Calculated properties

grain boundary diffusion of Mn along the Σ5 (210)[001] symmetric tilt grain boundary in fcc Rh by RPBE (remark: the same calculation in r2SCAN missed its lab check) -> migration energy of the Mn–vacancy pair on Rh sites along [001] 1.10 eV, migration energy of the Mn–vacancy pair on Rh sites along [1-20] 1.35 eV, energy barrier for Mn interstitial or interstitialcy migration along [001] 0.99 eV, energy barrier for Mn interstitial or interstitialcy migration along [1-20] 1.28 eV